Simulation summary

Crystal  Space group  Method  Result
CoRhSb2  P-3m1  HSE06  largest absolute integrated magnetization in any Co atomic sphere 1.65 μ_B; largest absolute integrated magnetization in any Rh atomic sphere 0.12 μ_B
C16H17IO3  P-1, No. 2  r2SCAN+rVV10  average Bader charge of C 0.16 e; average Bader charge of H 0.05 e; average Bader charge of O -1.14 e; average Bader charge of I 0.11 e